| Crystal | Case | Theory | Remark | Result |
|---|---|---|---|---|
| Ge(100)-p(2×2) (clean, buckled dimers) | Si atom (in SiH3; bonded to 3 H, and to Ge of the surface) of reacted SiH3Cl (split into SiH3 (on Ge) and Cl (on Ge)), at a coverage of 0.78/nm² | r2SCAN on r2SCAN+rVV10 geometries | other products may be lower | Bader charge of Si (ground state) 2.11 e; Bader charge of Si (with the core hole, counting its charge) 1.12 e; adsorbate's gain of Bader electrons with the core hole (which overstates the charge transfer) 0.78 |
| clean anatase TiO$_2$(101) | Si atom (in Cl3Si; bonded to 3 Cl, and to O of the surface) of reacted SiCl4 (split into Cl3Si (on O and Ti) and Cl (on Ti)), at a coverage of 0.86/nm² | r2SCAN on r2SCAN+rVV10 geometries | other products may be lower | Bader charge of Si (ground state) 2.98 e; Bader charge of Si (with the core hole, counting its charge) 2.61 e; adsorbate's gain of Bader electrons with the core hole (which overstates the charge transfer) 0.33 |
| (111)-oriented CoSi$_2$ with a bare surface ending in the atomic planes Si, Co, Si | surface Si atom (bonded to 3 Co and 3 Si, and to O of the adsorbate; 0.1 Å below the adsorbate-free surface's top heavy atom) beside intact adsorbed Co2(CO)8, at a coverage of 0.91/nm² | r2SCAN on r2SCAN+rVV10 geometries | at best metastable, as a reacted form is lower | Bader charge of Si (ground state) 1.10 e; Bader charge of Si (with the core hole, counting its charge) 0.26 e |
| bare Ir(111) surface | Si atom (in SiH; bonded to H, and to 3 Ir of the surface) of the adsorbed product of the step SiH3* → SiH2* + H* (earlier: SiH4 dissociates at its bond to H), at a coverage of 0.98/nm² | r2SCAN on r2SCAN+rVV10 geometries | one H had left the Si atom beforehand, which the equation doesn't show; the product may have lower forms | Bader charge of Si (ground state) 1.96 e; Bader charge of Si (with the core hole, counting its charge) 0.59 e; adsorbate's gain of Bader electrons with the core hole (which overstates the charge transfer) 2.03 |
| bare Al(111) | Si atom (bonded to 2 N and 2 C) of intact adsorbed SiMe2(NMe2)2, coverage 0.91 per nm² | r2SCAN on r2SCAN+rVV10 geometries | the hole is probably overscreened in this small cell | Bader charge of Si (with the core hole, counting its charge) 2.29 e; adsorbate's gain of Bader electrons with the core hole (which overstates the charge transfer) 0.36 |
| bare (0001) β-Si$_3$N$_4$ | surface Si atom (bonded to 3 N, and to N of the adsorbate; 0.2 Å below the adsorbate-free surface's top heavy atom; one of 3 alike) beside intact adsorbed Zr(NMe2)4, at a coverage of 0.67/nm² | r2SCAN on r2SCAN+rVV10 geometries | the surface is metastable, as it has a lower form; partly dissociated, with a bond stretched by over 18% | Bader charge of Si (ground state) 3.05 e; Bader charge of Si (with the core hole, counting its charge) 2.94 e; range of the initial-state Si 2p3/2 shifts over the like atoms (highest less lowest) 0.08 eV |
| bare hexagonal La2O3(0001) | Si atom (bonded to 3 C and Cl) of intact adsorbed SiMe3Cl, coverage 0.83 per nm² | r2SCAN on r2SCAN+rVV10 geometries | at best metastable, as a reacted form is lower; a little less sure, as it converged slowly | Bader charge of Si (with the core hole, counting its charge) 1.83 e; adsorbate's gain of Bader electrons with the core hole (which overstates the charge transfer) 0.11 |
| amorphous Ni$_{60}$Nb$_{40}$ with one Ni atom replaced by Si | sample mean, one value per site | r²SCAN | a learned potential made the glass | Bader charge of Si -0.44 e; Bader volume of Si 14.4 Å³; magnetic moment of Si 0 μB; distance from Si to its nearest atom 2.23 Å |